Relaxed structures from a DFT study of Ru(Me-amd)2(CO)2 adsorbed on Al-terminated RuAl(100) precovered with 1.9 CH3CH(CH2)CH3 per nm²

They can include metastable forms and reference structures, such as a clean host or a free molecule. Learned potentials proposed many of the starting structures, and made any amorphous part.

A slab (Al72C22H45N4O2Ru55), relaxed in rev-vdW-DF2 with the first 72 atoms held:
200
Lattice="12.6974 0 0 0 12.6974 0 0 0 32.5" pbc="T T F"
Al 0 0 6
Al 4.233 0 6
Al 8.465 0 6
Al 2.116 2.116 6
Al 6.349 2.116 6
Al 10.581 2.116 6
Al 0 4.233 6
Al 4.233 4.233 6
Al 8.465 4.233 6
Al 2.116 6.349 6
Al 6.349 6.349 6
Al 10.581 6.349 6
Al 0 8.465 6
Al 4.233 8.465 6
Al 8.465 8.465 6
Al 2.116 10.581 6
Al 6.349 10.581 6
Al 10.581 10.581 6
Ru 2.116 0 7.496
Ru 6.349 0 7.496
Ru 10.581 0 7.496
Ru 0 2.116 7.496
Ru 4.233 2.116 7.496
Ru 8.465 2.116 7.496
Ru 2.116 4.233 7.496
Ru 6.349 4.233 7.496
Ru 10.581 4.233 7.496
Ru 0 6.349 7.496
Ru 4.233 6.349 7.496
Ru 8.465 6.349 7.496
Ru 2.116 8.465 7.496
Ru 6.349 8.465 7.496
Ru 10.581 8.465 7.496
Ru 0 10.581 7.496
Ru 4.233 10.581 7.496
Ru 8.465 10.581 7.496
Al 0 0 8.993
Al 4.233 0 8.993
Al 8.465 0 8.993
Al 2.116 2.116 8.993
Al 6.349 2.116 8.993
Al 10.581 2.116 8.993
Al 0 4.233 8.993
Al 4.233 4.233 8.993
Al 8.465 4.233 8.993
Al 2.116 6.349 8.993
Al 6.349 6.349 8.993
Al 10.581 6.349 8.993
Al 0 8.465 8.993
Al 4.233 8.465 8.993
Al 8.465 8.465 8.993
Al 2.116 10.581 8.993
Al 6.349 10.581 8.993
Al 10.581 10.581 8.993
Ru 2.116 0 10.489
Ru 6.349 0 10.489
Ru 10.581 0 10.489
Ru 0 2.116 10.489
Ru 4.233 2.116 10.489
Ru 8.465 2.116 10.489
Ru 2.116 4.233 10.489
Ru 6.349 4.233 10.489
Ru 10.581 4.233 10.489
Ru 0 6.349 10.489
Ru 4.233 6.349 10.489
Ru 8.465 6.349 10.489
Ru 2.116 8.465 10.489
Ru 6.349 8.465 10.489
Ru 10.581 8.465 10.489
Ru 0 10.581 10.489
Ru 4.233 10.581 10.489
Ru 8.465 10.581 10.489
Al 4.238 0.004 11.949
Al 2.108 10.576 11.948
Al 8.459 0.004 11.953
Al 12.696 0.005 11.958
Al 2.12 2.119 11.956
Al 6.351 2.124 11.983
Al 10.576 2.117 11.961
Al 0 4.236 11.975
Al 4.232 4.234 11.964
Al 8.465 4.229 11.964
Al 6.348 6.34 11.979
Al 10.584 6.348 11.959
Al 2.119 6.35 11.963
Al 0.002 8.456 11.97
Al 4.231 8.461 11.955
Al 8.462 8.464 11.954
Al 6.351 10.581 11.96
Al 10.587 10.58 11.951
Ru 2.115 0 13.503
Ru 6.347 0.023 13.54
Ru 10.58 0.001 13.509
Ru 0 2.143 13.547
Ru 4.264 2.117 13.523
Ru 8.434 2.114 13.535
Ru 2.085 4.23 13.516
Ru 10.613 4.227 13.515
Ru 4.268 6.353 13.522
Ru 8.436 6.351 13.51
Ru 6.35 8.442 13.542
Ru 2.104 8.464 13.536
Ru 10.588 8.469 13.52
Ru 4.233 10.581 13.498
Ru 8.464 10.58 13.509
Ru 6.35 4.232 13.551
Ru 0.003 6.328 13.563
Ru 12.694 10.571 13.553
Al 10.553 6.342 14.741
Al 4.231 0.002 14.755
Al 12.695 0.017 14.758
Al 2.144 2.12 14.752
Al 10.558 2.119 14.77
Al 4.211 4.239 14.752
Al 8.488 4.235 14.754
Al 2.147 6.335 14.753
Al 12.684 8.438 14.848
Al 4.23 8.468 14.766
Al 8.474 8.463 14.772
Al 2.125 10.584 14.75
Al 6.345 10.58 14.758
Al 10.57 10.585 14.771
Al 8.463 12.695 14.761
Al 6.346 2.133 15.083
Al 12.695 4.233 15.086
Al 6.367 6.327 15.065
H 8.059 7.999 16.833
H 11.198 2.515 17.046
O 12.568 8.434 17.019
C 6.162 2.21 17.109
C 12.536 4.233 17.123
C 6.437 6.554 17.093
H 8.324 0.449 17.172
H 0.865 1.676 17.261
H 5.561 3.126 17.289
H 2.201 11.111 17.313
H 5.51 1.371 17.437
H 11.932 5.131 17.362
H 9.054 5.771 17.415
H 5.482 7.044 17.352
H 8.161 2.919 17.543
H 0.836 4.414 17.57
H 6.406 5.561 17.58
C 7.599 7.373 17.662
C 11.901 2.999 17.782
H 3.828 11.666 17.762
C 7.402 2.253 18.012
O 3.167 5.984 17.978
C 0.586 8.406 17.959
C 0.251 1.944 18.138
C 8.035 0.868 18.155
C 8.734 6.496 18.184
C 2.888 11.243 18.164
H 6.379 9.062 18.277
C 2.709 6.959 18.406
H 12.483 1.018 18.518
H 9.615 7.09 18.479
H 7.317 0.16 18.605
H 10.241 4.04 18.747
C 7.153 8.402 18.702
H 8.943 0.884 18.777
N 3.098 9.968 18.806
H 2.429 12 18.831
H 0.935 2.332 18.913
C 11.044 3.334 19.006
H 7.993 9.029 19.049
H 8.395 5.917 19.06
H 6.661 3.835 19.321
Ru 1.837 8.362 19.294
H 10.58 2.431 19.437
C 7.089 2.824 19.402
H 5.486 11.16 19.373
H 6.714 7.89 19.576
H 11.663 3.802 19.789
H 6.346 2.188 19.913
C 3.888 9.818 19.876
H 7.989 2.88 20.038
H 0.71 5.232 20.2
C 4.94 10.813 20.262
N 3.543 8.716 20.534
H 0.471 11.482 20.525
N 0.761 7.25 20.685
H 4.477 11.698 20.728
N 0.732 9.424 20.761
H 5.665 10.39 20.967
C 0.759 5.871 21.093
H 4.754 7.146 21.247
C 0.745 10.754 21.305
C 0.423 8.309 21.421
C 4.254 8.067 21.6
H 1.674 5.595 21.654
H 12.585 5.63 21.724
H 1.749 11.033 21.68
H 5.021 8.716 22.053
H 0.033 10.872 22.139
H 3.552 7.774 22.398
C 12.516 8.244 22.791
H 11.972 7.302 22.936
H 11.819 9.076 22.953
H 0.601 8.305 23.565

A slab (Al72C22H45N4O2Ru55), relaxed in rev-vdW-DF2 with the first 72 atoms held:
200
Lattice="12.6974 0 0 0 12.6974 0 0 0 32.5" pbc="T T F"
Al 0 0 6
Al 4.233 0 6
Al 8.465 0 6
Al 2.116 2.116 6
Al 6.349 2.116 6
Al 10.581 2.116 6
Al 0 4.233 6
Al 4.233 4.233 6
Al 8.465 4.233 6
Al 2.116 6.349 6
Al 6.349 6.349 6
Al 10.581 6.349 6
Al 0 8.465 6
Al 4.233 8.465 6
Al 8.465 8.465 6
Al 2.116 10.581 6
Al 6.349 10.581 6
Al 10.581 10.581 6
Ru 2.116 0 7.496
Ru 6.349 0 7.496
Ru 10.581 0 7.496
Ru 0 2.116 7.496
Ru 4.233 2.116 7.496
Ru 8.465 2.116 7.496
Ru 2.116 4.233 7.496
Ru 6.349 4.233 7.496
Ru 10.581 4.233 7.496
Ru 0 6.349 7.496
Ru 4.233 6.349 7.496
Ru 8.465 6.349 7.496
Ru 2.116 8.465 7.496
Ru 6.349 8.465 7.496
Ru 10.581 8.465 7.496
Ru 0 10.581 7.496
Ru 4.233 10.581 7.496
Ru 8.465 10.581 7.496
Al 0 0 8.993
Al 4.233 0 8.993
Al 8.465 0 8.993
Al 2.116 2.116 8.993
Al 6.349 2.116 8.993
Al 10.581 2.116 8.993
Al 0 4.233 8.993
Al 4.233 4.233 8.993
Al 8.465 4.233 8.993
Al 2.116 6.349 8.993
Al 6.349 6.349 8.993
Al 10.581 6.349 8.993
Al 0 8.465 8.993
Al 4.233 8.465 8.993
Al 8.465 8.465 8.993
Al 2.116 10.581 8.993
Al 6.349 10.581 8.993
Al 10.581 10.581 8.993
Ru 2.116 0 10.489
Ru 6.349 0 10.489
Ru 10.581 0 10.489
Ru 0 2.116 10.489
Ru 4.233 2.116 10.489
Ru 8.465 2.116 10.489
Ru 2.116 4.233 10.489
Ru 6.349 4.233 10.489
Ru 10.581 4.233 10.489
Ru 0 6.349 10.489
Ru 4.233 6.349 10.489
Ru 8.465 6.349 10.489
Ru 2.116 8.465 10.489
Ru 6.349 8.465 10.489
Ru 10.581 8.465 10.489
Ru 0 10.581 10.489
Ru 4.233 10.581 10.489
Ru 8.465 10.581 10.489
Al 2.123 2.116 11.949
Al 8.466 0.01 11.97
Al 6.359 2.115 11.956
Al 10.577 2.105 11.969
Al 4.233 4.232 11.967
Al 8.454 4.228 11.96
Al 12.691 4.233 11.959
Al 2.123 6.353 11.951
Al 6.354 6.352 11.955
Al 10.576 6.37 11.968
Al 4.224 8.475 11.984
Al 8.468 8.456 11.97
Al 12.695 8.475 11.975
Al 2.109 10.577 11.968
Al 6.352 10.58 11.959
Al 10.587 10.585 11.994
Al -0.001 12.68 11.965
Al 4.233 12.69 11.975
Ru 2.149 0.002 13.512
Ru 4.228 2.089 13.532
Ru 12.686 2.126 13.482
Ru 2.103 4.231 13.511
Ru 6.369 4.233 13.506
Ru 10.549 4.238 13.471
Ru 8.487 6.31 13.542
Ru 12.685 6.348 13.476
Ru 4.23 6.375 13.529
Ru 2.125 8.462 13.535
Ru 6.32 8.467 13.514
Ru 4.235 10.586 13.541
Ru 8.497 10.584 13.516
Ru 6.321 12.694 13.51
Ru 10.584 0.007 13.553
Ru 8.505 2.149 13.56
Ru 10.59 8.473 13.566
Ru 12.664 10.559 13.556
Al 0.022 0.012 14.74
Al 6.353 2.109 14.724
Al 4.243 4.233 14.743
Al 2.096 6.345 14.748
Al 6.355 6.35 14.738
Al 8.452 8.451 14.742
Al 8.445 0.015 14.759
Al 2.091 2.119 14.757
Al 12.674 4.259 14.833
Al 2.099 10.581 14.753
Al 6.372 10.583 14.752
Al 10.629 2.144 14.92
Al 10.607 6.315 14.868
Al 0.015 8.436 14.878
Al 8.47 4.219 15
Al 4.22 8.504 15.06
Al 10.572 10.596 15.078
Al 4.227 12.675 15.074
C 11.515 4.033 16.498
O 10.938 2.924 16.761
O 12.491 7.922 16.856
H 9.088 12.449 16.892
N 8.176 4.067 16.952
C 11.867 6.879 16.986
C 4.317 0.094 17.105
H 8.111 1.987 17.139
H 6.482 2.735 17.101
C 4.366 8.37 17.081
C 10.599 10.894 17.099
H 3.139 1.913 17.16
H 5.087 7.539 17.212
H 1.592 12.571 17.243
H 5.36 0.411 17.313
H 2.443 7.404 17.315
H 2.068 9.889 17.26
H 11.58 11.38 17.273
H 7.919 10.279 17.396
C 7.532 2.865 17.463
H 4.875 9.266 17.492
H 4.234 11.777 17.543
N 9.05 6.081 17.637
C 8.07 5.187 17.695
H 9.524 8.119 17.674
H 10.658 9.939 17.655
C 9.489 11.764 17.7
C 3.346 1.04 17.83
H 1.432 3.532 17.763
H 1.825 5.266 17.764
Ru 11.057 5.479 17.782
C 3.108 8.075 17.909
H 7.802 7.786 17.971
C 2.005 0.369 18.137
H 6.265 6.279 18.055
C 8.825 7.425 18.163
C 2.325 9.353 18.194
C 8.296 10.946 18.19
H 10.764 0.694 18.401
C 1.414 4.453 18.379
H 1.257 1.095 18.496
C 6.841 5.463 18.524
H 7.461 11.592 18.51
H 7.493 2.848 18.563
H 6.177 4.595 18.583
H 1.38 9.154 18.722
C 9.995 0.011 18.796
N 0.084 4.809 18.807
H 2.935 10.04 18.804
H 4.867 2.188 18.906
H 2.129 12.294 18.913
H 3.927 6.392 19.041
H 8.591 10.318 19.047
C 3.949 1.617 19.119
H 9.176 0.62 19.215
H 2.092 4.313 19.237
C 3.417 7.351 19.226
H 9.01 7.481 19.253
H 7.086 5.805 19.542
H 3.245 2.285 19.642
N 10.785 4.473 19.623
H 10.442 12.123 19.618
C 12.076 4.127 19.706
H 4.217 0.799 19.808
H 2.499 7.143 19.801
H 4.082 7.97 19.852
H 9.574 2.784 20.075
H 12.328 2.08 20.269
H 8.808 4.38 20.271
C 9.75 3.829 20.393
C 12.612 3.082 20.633
H 1.007 3.122 20.704
H 9.985 3.821 21.472
H 12.185 3.198 21.639

A slab (Al72C22H45N4O2Ru55), relaxed in rev-vdW-DF2 with the first 72 atoms held:
200
Lattice="12.6974 0 0 0 12.6974 0 0 0 35" pbc="T T F"
Al 0 0 6
Al 4.233 0 6
Al 8.465 0 6
Al 2.116 2.116 6
Al 6.349 2.116 6
Al 10.581 2.116 6
Al 0 4.233 6
Al 4.233 4.233 6
Al 8.465 4.233 6
Al 2.116 6.349 6
Al 6.349 6.349 6
Al 10.581 6.349 6
Al 0 8.465 6
Al 4.233 8.465 6
Al 8.465 8.465 6
Al 2.116 10.581 6
Al 6.349 10.581 6
Al 10.581 10.581 6
Ru 2.116 0 7.496
Ru 6.349 0 7.496
Ru 10.581 0 7.496
Ru 0 2.116 7.496
Ru 4.233 2.116 7.496
Ru 8.465 2.116 7.496
Ru 2.116 4.233 7.496
Ru 6.349 4.233 7.496
Ru 10.581 4.233 7.496
Ru 0 6.349 7.496
Ru 4.233 6.349 7.496
Ru 8.465 6.349 7.496
Ru 2.116 8.465 7.496
Ru 6.349 8.465 7.496
Ru 10.581 8.465 7.496
Ru 0 10.581 7.496
Ru 4.233 10.581 7.496
Ru 8.465 10.581 7.496
Al 0 0 8.993
Al 4.233 0 8.993
Al 8.465 0 8.993
Al 2.116 2.116 8.993
Al 6.349 2.116 8.993
Al 10.581 2.116 8.993
Al 0 4.233 8.993
Al 4.233 4.233 8.993
Al 8.465 4.233 8.993
Al 2.116 6.349 8.993
Al 6.349 6.349 8.993
Al 10.581 6.349 8.993
Al 0 8.465 8.993
Al 4.233 8.465 8.993
Al 8.465 8.465 8.993
Al 2.116 10.581 8.993
Al 6.349 10.581 8.993
Al 10.581 10.581 8.993
Ru 2.116 0 10.489
Ru 6.349 0 10.489
Ru 10.581 0 10.489
Ru 0 2.116 10.489
Ru 4.233 2.116 10.489
Ru 8.465 2.116 10.489
Ru 2.116 4.233 10.489
Ru 6.349 4.233 10.489
Ru 10.581 4.233 10.489
Ru 0 6.349 10.489
Ru 4.233 6.349 10.489
Ru 8.465 6.349 10.489
Ru 2.116 8.465 10.489
Ru 6.349 8.465 10.489
Ru 10.581 8.465 10.489
Ru 0 10.581 10.489
Ru 4.233 10.581 10.489
Ru 8.465 10.581 10.489
Al -0.001 0.007 11.958
Al 4.237 0.002 11.953
Al 8.46 0.002 11.955
Al 2.119 2.118 11.959
Al 6.349 2.122 11.983
Al 10.576 2.116 11.962
Al 0.001 4.233 11.972
Al 4.231 4.232 11.964
Al 8.466 4.231 11.964
Al 2.12 6.348 11.96
Al 6.348 6.341 11.981
Al 10.579 6.349 11.959
Al -0.001 8.457 11.961
Al 4.236 8.463 11.953
Al 8.461 8.464 11.956
Al 2.111 10.581 11.95
Al 6.35 10.582 11.963
Al 10.584 10.582 11.953
Ru 6.347 0.022 13.543
Ru 10.58 0.001 13.518
Ru 4.262 2.114 13.524
Ru 8.435 2.115 13.53
Ru 12.696 2.144 13.543
Ru 2.085 4.234 13.52
Ru 6.35 4.232 13.542
Ru 10.61 4.229 13.514
Ru 0.002 6.321 13.548
Ru 4.26 6.35 13.524
Ru 8.436 6.352 13.52
Ru 6.349 8.442 13.536
Ru 2.116 8.468 13.519
Ru 10.579 8.469 13.52
Ru 0 10.58 13.544
Ru 4.229 10.582 13.512
Ru 8.467 10.58 13.52
Ru 2.115 12.695 13.515
Al 10.555 6.342 14.748
Al 4.233 0.004 14.769
Al 8.461 0.003 14.767
Al 12.694 0.026 14.763
Al 2.141 2.124 14.752
Al 10.559 2.124 14.774
Al 4.214 4.234 14.751
Al 8.486 4.234 14.757
Al 2.14 6.343 14.763
Al 12.694 8.438 14.77
Al 4.24 8.463 14.764
Al 8.461 8.461 14.788
Al 2.12 10.584 14.774
Al 6.348 10.578 14.758
Al 10.575 10.585 14.777
Al 6.35 2.135 15.08
Al 12.693 4.226 15.081
Al 6.357 6.325 15.061
H 7.953 8.031 16.807
H 8.378 0.483 17.128
C 6.208 2.24 17.101
H 11.135 2.61 17.117
C 12.52 4.287 17.101
C 6.409 6.503 17.089
H 0.783 1.7 17.195
H 5.615 3.161 17.281
H 11.9 5.184 17.301
H 5.407 6.864 17.389
H 5.565 1.411 17.467
H 8.221 2.96 17.464
H 6.508 5.493 17.528
H 9.058 5.913 17.534
H 0.806 4.506 17.563
C 7.493 7.423 17.657
C 11.896 3.077 17.806
C 7.476 2.299 17.966
C 8.114 0.917 18.114
C 0.241 2 18.109
H 6.152 9.071 18.143
C 8.659 6.643 18.259
H 12.482 1.096 18.543
H 7.41 0.215 18.593
H 9.485 7.305 18.567
C 6.953 8.482 18.619
H 9.039 0.946 18.711
H 0.988 2.384 18.824
H 10.323 4.166 18.861
H 7.745 9.177 18.944
C 11.137 3.458 19.082
H 8.322 6.076 19.144
H 6.783 3.907 19.266
C 7.201 2.893 19.352
H 6.528 8.002 19.516
H 10.701 2.575 19.577
H 11.822 3.945 19.795
H 6.465 2.273 19.893
H 8.115 2.951 19.967
H 9.208 8.11 21.19
H 7.009 5.937 21.347
H 5.615 4.823 21.357
H 5.36 6.578 21.54
H 8.528 9.701 21.602
C 6.021 5.741 21.816
C 9.036 8.821 22.012
H 9.163 5.481 22.336
H 10.022 9.135 22.39
H 6.908 10.462 22.594
H 5.647 2.986 22.688
H 7.422 3.075 22.678
H 10.461 6.608 22.823
C 8.235 8.168 23.103
N 6.102 5.647 23.247
C 9.549 6.097 23.177
C 6.529 3.173 23.318
H 5.417 9.831 23.339
C 6.507 9.92 23.467
N 7.09 8.615 23.615
N 8.57 7.018 23.688
C 6.462 4.547 23.919
H 9.848 5.404 23.977
H 6.576 2.395 24.09
H 6.682 10.543 24.363
Ru 6.754 6.936 24.817
N 6.784 4.876 25.165
C 5.042 7.222 25.486
O 3.966 7.446 25.859
H 7.102 2.951 25.991
C 7.246 4.019 26.222
H 8.321 4.179 26.422
C 7.509 7.651 26.366
H 6.704 4.239 27.155
O 7.996 8.047 27.341
